First-principles data

| Compound | Symmetry | System | Theory | Result |
|---|---|---|---|---|
| AgAu2 | #194 | - | PBEsol | ρ 16.21 g/cc; mean nearest-neighbor separation 2.705 Å; cell length a 4.640 Å; lattice parameter c 5.514 Å; mean distance between the silver site and the 11 closest atoms 2.875 Å |
| FeY2BaO5 | #71 | - | SevenNet-0 (machine-learned potential) | lowest optical phonon frequency at Γ (imaginary shown as negative) 38.29 1/cm |
| AlMoTi2C2 | #186 | biaxially strained by -3% in the (11-20) plane | PET-OMat-S (machine-learned potential) | strain energy 29.13 meV per atom; mean in-plane stress (negative in compression) -12.94 GPa |
| rutile NiF2 | #136 | +2.4% (001) biaxial strain, out-of-plane dimension fixed | PBE+U | magnetization M 0.00 μB/atom |
| ordered BiTe0.5Se0.5 | #156 | - | PET-OMAD-S+D3(BJ) (machine-learned potential) | lowest optical phonon frequency at Γ (imaginary shown as negative) 23.58 1/cm |
| Al3AsSb2 | #156 | biaxially strained by -1% in the (10-10) plane | PBE | effective mass of electrons 0.11 m0 |
| Ni6PtFe | #123 | - | PBEsol | lowest optical phonon frequency at Γ (imaginary shown as negative) 122.4 1/cm |
| HfAl2CaO6 | #44 | - | HSE06@PBE | calculated minimum direct band gap 6.052 eV |
| Na2La2Ti3O10 | I4/mmm | - | LDA | effective mass of electrons 0.55 m0 |
| NiCoSi4 | #123 | - | PBE | cell length a 3.805 Å; lattice parameter c 5.385 Å; ρ 4.897 g/cc; mean nearest-neighbor separation 2.322 Å; shortest Si–X distance (X in the first shell) 2.318 Å; maximum first-shell bond length around silicon 2.739 Å |
| BaSrHf2O6 | P4/mmm | +3% biaxial strain in the (001) plane | PBEsol | mean in-plane stress (negative in compression) 10.31 GPa |
| ordered Ge0.5Si0.5O2 | #4 | +1.5% (001) biaxial strain, out-of-plane dimension fixed | B3LYP | calculated minimum direct band gap 6.051 eV |